DFT results

When Sb adatom on freestanding 1H-MoS2 (monolayer) with one Mo atom substituted by Re is calculated with HSE06+rVV10 on r2SCAN+rVV10 geometries (remark: the same calculation in r2SCAN+rVV10 missed its lab check; may not be converged), the ETS − E_free atom for penetration through the sheet is 4.19 eV and the energy difference between the penetration transition state and an adatom on the pristine sheet, positive if the transition state is higher is 4.49 eV. We ran r2SCAN+rVV10//rev-vdW-DF2 on EtCpH(ads) on Mo(110) (EtCpH: 1-ethylcyclopentadiene) (remark: the same calculation in rev-vdW-DF2 missed its lab check on binding energies) and found that its harmonic free energy of adsorption at 10 Pa and 200 °C is -1.50 eV, its harmonic free energy of adsorption at 10 Pa and 300 °C is -1.20 eV and its harmonic free energy of adsorption at 10 Pa and 400 °C is -0.90 eV. We ran transition-state theory on r2SCAN+rVV10 on the reaction SiMe2Cl2 → SiC2H6Cl* + Cl* (SiMe2Cl2 = dichlorodimethylsilane) on NH2/NH-terminated amorphous Si3N4 (4.3 NH2/nm², 4.3 NH/nm²) (surface cell area 1.16 nm², p = 10 Pa) (remark: this method missed its lab check on sticking probabilities; its edge-sharing tetrahedra may be unusually reactive; one patch of a glass that a learned potential made; the product can fall back, so it assumes a further step that takes 1 s; the slab has a lower form; with estimated vibrations) and found that its log10 of the net turnover frequency in s⁻¹ at 150 °C, neglecting competing reactions is -5.0, its log10 of the net turnover frequency in s⁻¹ at 250 °C, neglecting competing reactions is -6.4, its log10 of the net turnover frequency in s⁻¹ at 350 °C, neglecting competing reactions is -7.6 and its log10 of the net turnover frequency in s⁻¹ at 450 °C, neglecting competing reactions is -8.5. When one impact of a neutral 6.8 eV Xe atom on bare (111) face of Pt (45° off normal, 0 K slab, initial line of flight 1.61 and 1.20 Å from two Pt atoms of the top layer, depth z positive into the slab from the outermost host atom) is calculated with r2SCAN molecular dynamics (remark: one trajectory, not a mean), the slab KE at t = 408.6 fs is 0.98 eV. When a metal with a share of the trapped electrons at interstitial H (charge -1; with two electrons trapped on metals) in amorphous InGaZnO4 with a low mass density of 5.53 g cm⁻³ is calculated with LAK ΔSCF on r2SCAN geometries (remark: not checked against measurements; a learned potential made the glass; without the cell's charged background, about 0.2 eV higher per unit of positive charge; some sites may ionize in a larger cell; most sites include a lasting rearrangement of the glass; most sites are probably less stable than at charge +1), the Ga 2p core-level shift (CLS) averaged over 7 Ga sites and referenced to the mean Ga binding energy in the defect-free film is -0.30 eV, the min. ΔBE(Ga 2p) (7 Ga sites, vs. mean Ga BE of the defect-free film) is -0.80 eV and the Ga 2p BE shift vs. the defect-free film's Ga mean (highest of 7 sites occupied by Ga) is 0.34 eV. When Mg in an interstitial position in HZO [P-1] (ordered phase of the alloy) is calculated with r²SCAN, the closest magnesium–oxygen distance, charge state +1 is 1.92 angstrom. When the decomposition SiClI* → SiCl* + I* over Si-terminated PtSi(011), indexed with b < a < c is calculated with rev-vdW-DF2 (remark: not checked against measurements), the ΔE of reaction with adsorbates at infinite separation is -0.49 eV. When the reaction O-H* + RuO4 → O-RuO3(OH)* at a full inhibitor layer of CF3COOH (bound by CF3COOH + OH* → C2O2F3* + H2O; 3.4 per nm²), less one molecule per cell, on a-SiO2 with a surface OH coverage of 4.1 per nm² (surface cell area 1.45 nm², p = 10 Pa) is calculated with transition-state theory on rev-vdW-DF2//r2SCAN+rVV10 (remark: not checked against measurements; one patch of a glass that a learned potential made; the product can fall back, so it assumes a further step that takes 1 s; the slab has a lower form; with estimated vibrations), the log10 of the net turnover frequency in s⁻¹ at 150 °C, neglecting competing reactions is -22.5, the log10 of the net turnover frequency in s⁻¹ at 250 °C, neglecting competing reactions is -20.6 and the log10 of the net turnover frequency in s⁻¹ at 350 °C, neglecting competing reactions is -19.2. We ran r²SCAN on AlN (wurtzite), Ga content 16.7% of cation sites (0 GPa, one Al40Ga8N48 quasirandom supercell, spatially uniform +P to −P switching through P6_3/mmc) (remark: the same calculation in r2SCAN+rVV10 missed its lab check; real films switch at far lower fields) and found that its intrinsic coercive field from the maximum slope of the switching path, forward is 37.1 MV/cm and its intrinsic coercive field from the maximum slope of the switching path, backward is 37.1 MV/cm. We ran LDA on r2SCAN+rVV10 geometries on a free-standing (01-11) film of 6 cation layers cut from hexagonal (P-3m1) La2O3 (indexed using lattice parameters 3.9, 3.9 and 6.1 Å, 2×1 simulation cell, 5 HF per 55 Å² added to each of the two surfaces) (remark: not checked against measurements) and found that its surface formation energy (mean of both faces, relative to the crystal and free HF at 0 K) is -2.1 J/m2, its energy relative to the bulk hexagonal (P-3m1) phase and free HF at 0 K is -600.7 meV per cation and its E_ads per HF on the clean slab (negative if exothermic) is -2.026 eV. When the aqueous oxidation of the Si-Si bond of Si(SiH3)F2-SiH3 (a cluster model of silicon) by H2O2 with F⁻ (3 more explicit waters, c(etchant) = 1 mol/L, etchant preassembled, oxidation in multiple steps) is calculated with LC-ωPBE-D3(BJ)/SMD//B3LYP-D4 (remark: this method missed its lab check), the G(reactant complex) − G(separated reactants) at 25 °C is 20.0 kJ/mol, the G(TS1) − ΣG(isolated reactants) at 25 °C (Si–O bond formation and 2 H transfers) is 17.6 kJ/mol, the G(adduct intermediate) − G(separated reactants) at 25 °C is 9.2 kJ/mol, the ΔG(isolated reactants → TS2) at 25 °C (Si-O formation, Si-Si and O-O cleavage and 3 H transfers in TS2) is 56.8 kJ/mol and the Gibbs free energy of the product complex relative to the separated reactants at 25 °C is -546.9 kJ/mol. We ran LC-ωPBE-D3(BJ)/SMD//B3LYP-D4 on the aqueous cleavage of the Si-N bond of Si(NH2)3-NHSiH3 (a cluster model of silicon nitride) by HF with H3O⁺ (3 further explicit waters, etchant at 1 mol/L, its parts already together, associative path) (remark: this method missed its lab check; the change with temperature is unreliable; probably overstates the barrier, as another protonated group would leave first; another path, with a much lower barrier, may be taken instead; ωB97M-V's Si-N barriers are far below those from measured etch rates) and found that its log10 of the Eyring rate constant per bond (s⁻¹) at 80 °C and 1 M preassociated etchant is 3.8. We ran optB88-vdW//r2SCAN+rVV10 on the reaction Mo(CO)6 → Mo(CO)5* + CO* at a full inhibitor layer of butylphosphonic acid (bound by BuPO3H2 → PC4H10O3* + ½ H2; 5.4 per nm²), less one molecule per cell, on bare W(110) slab (simulation cell cross-section 1.48 nm²) (remark: not checked against measurements; a higher saddle may lie on the way; from a constrained structure, not a true saddle; the inhibitors move aside, over an unknown barrier; the reference layer relaxed to a lower form) and found that its ETS − E(separated reactants) is 2.30 eV, its barrier height measured from the adsorbed state is 3.00 eV and its TS energy on the inhibited surface relative to that on the uninhibited surface, each at its best site is 6.80 eV. We ran HSE06 on substitutional Si on the Hf site next to an O monovacancy in baddeleyite-type hafnia (ground-state configuration in each charge state) (remark: not checked against measurements) and found that its defect relaxation volume for q = 0 is 2.2 Å^3, its slope of the defect formation energy versus biaxial strain in the (001) plane (tensile positive) for charge state 0 is 21 meV/% and its ∂E_form/∂ε for [100] uniaxial loading with free lateral relaxation, tensile strain positive, charge 0 is 13 meV/%. When substitutional N on the O site in rock-salt magnesia (net charge -1 per defect, number density 1 x 10^20/cm^3, scattering by free charge carriers excluded) is calculated with PBEsol (partly with r2SCAN force constants) + T-matrix and Boltzmann transport (remark: the same calculation in r2SCAN missed its lab check on dopants that give free carriers), the average phonon-defect relaxation rate 1/τ at 2 THz, mass mismatch only is 0.00060 ns⁻¹, the average phonon-defect relaxation rate 1/τ at 3 THz, mass mismatch only is 0.0029 ns⁻¹, the average phonon-defect relaxation rate 1/τ at 4 THz, mass mismatch only is 0.0087 ns⁻¹, the average phonon-defect relaxation rate 1/τ at 6 THz, mass mismatch only is 0.037 ns⁻¹, the average phonon-defect relaxation rate 1/τ at 8 THz, mass mismatch only is 0.057 ns⁻¹ and the average phonon-defect relaxation rate 1/τ at 12 THz, mass mismatch only is 3.9 ns⁻¹. We ran PBE0-D3(BJ)/SMD//B3LYP-D4 with 12 explicit outer waters on the aqueous equilibrium [GaCl5]²⁻ + Cl⁻ ⇌ [GaCl6]³⁻ (remark: the same calculation in ωB97M-V/SMD missed its lab check; the method's mean absolute error on like measurements is 2.2 log units; a species often fell apart among outer waters) and found that its log₁₀ K_bind (25 °C) is -10.2.